First-principles data

We ran optB88-vdW//rev-vdW-DF2 on Zn-precovered Ru(0001) (15.7 Zn per nm²) with adsorbed RuCl₂(CO)₃ (slab cell with a surface area of 1.02 nm²) (remark: the same calculation in rev-vdW-DF2 missed its lab check on clean surfaces; it may split as it lands) and found that its E_ads (negative if bound) is -2.31 eV.

We ran HSE06 ΔSCF on r2SCAN+rVV10 geometries on a C atom (bonded to 3 H and C; one of 4 alike) of intact adsorbed SiH2(NEt2)2 on surface-hydroxylated m-HfO₂(1̄11) (2.3 OH_t and 2.3 OH_br per nm²) (adsorbate coverage of 0.57 per nm²) (remark: its lab check passed, but had no case like this) and found that its C 1s binding energy (referenced to the vacuum level of the adsorbate-free surface, calibrated to one measured line) is 289.50 eV.

When a surface O atom (bonded to 2 Si, and to Ta of the adsorbate; 0.3 Å below the adsorbate-free surface's top heavy atom) beside intact adsorbed Ta(NMe2)5 on dried amorphous SiO2, with strained, exposed Si and 1.4 free OH per nm² (coverage 0.69 per nm²) is calculated with r2SCAN ΔSCF on r2SCAN+rVV10 geometries (remark: its lab check passed, but had no case like this; one small patch, and a learned potential made the glass; the surface is metastable, as it has a lower form; at best metastable, as a reacted form is lower), the O 1s binding energy (referenced to the vacuum level of the adsorbate-free surface, calibrated to one measured line) is 537.43 eV, the O 1s binding energy shift relative to the substrate peak is -0.74 eV, the initial-state contribution to the O 1s core-level shift relative to the substrate peak is 0.20 eV and the final-state relaxation term in BE(O 1s) − BE(substrate O 1s) is -0.94 eV.

When (In, Nb) co-doped SrTiO₃ perovskite (1 In and 1 Nb on Ti sites per 8 f.u.) (minimum-energy configuration among those sampled, fully optimized, P1 symmetry, a ≤ b ≤ c in pseudocubic notation) is calculated with LDA (remark: not checked against measurements; the cell is polar, so this may be a frozen ferroelectric's response; omits the quantum motion that keeps real SrTiO3 non-polar; includes local shifts around the defects), the ionic polarization calculated from formal charges is 9.2 μC/cm².

We ran r2SCAN+rVV10 on r2SCAN geometries on a single interstitial W atom in a-HfO₂ (net charge +2, Fermi energy at midgap, cell average over ground-state sites) (remark: not checked against measurements; a learned potential made the glass) and found that its solution energy referenced to bulk W is 2.32 eV and its formation energy with μ_W set to the energy of an isolated W atom is -6.04 eV.

We ran HISS on the molecular N₂ interstitial defect in a-InGaZnO₄ cooled at a rate of 3 K ps⁻¹ (εF at the CBM, chemical potential taken from N₂ gas) (remark: a learned potential made the glass; not checked against measurements; without dispersion) and found that its standard deviation of the formation energy across sites adjacent to voids in charge state 0 is 0.26 eV.

We ran HSE06 at r2SCAN's lattice on the Hf–Si complex (Hf_Al–Si_Al) in w-AlN (C1 geometry, q = 0) and found that its interatomic distance d_Si–N from the defect Si, averaged over 3 adjacent N atoms is 1.823 Å.

We ran r2SCAN+rVV10//rev-vdW-DF2 on the reaction RhCp(CO)2* + O* → Rh(CO)2* + cyclo[CH(O)CHCHCHCH]* on Rh(211) precovered with 7.9 O per nm² (slab cell with a surface area of 1.78 nm²) (remark: the same calculation in rev-vdW-DF2 missed its lab check on clean surfaces' barriers; the layer rearranges into a higher form than its reference, and a lower one may exist; the slab's lower magnetic state isn't used; the clean surface's cell may differ in width) and found that its transition-state energy relative to that on the clean surface, both referenced to the gas phase is 2.91 eV.